r2SCAN+rVV10 predicts that the band of the rock of NH3 bonded to Ga (mixed with the wag of NH2 bonded to Ga; the higher in wavenumber of 2 such; 3 modes per cell) on GaN(0001) with 0.75 ML NH2 and 0.25 ML NH3 on the top-layer Ga atoms (computational cell 1.0 nm² in area) (remark: not checked against measurements; the slab has an unscreened polarization field) has an infrared intensity (per cell, field normal to the surface) of 3.4 km/mol.

HISS gives F_O in a-In2O3 (fourfold oxygen site, In–O bonds of 2.12, 2.12, 2.18 and 2.25 Å before substitution, ε_F at the CBM, ½F2 and ½O2 as references) (remark: a learned potential made the glass; not checked against measurements; one site in one model) a formation energy (charge +1) of -0.89 eV.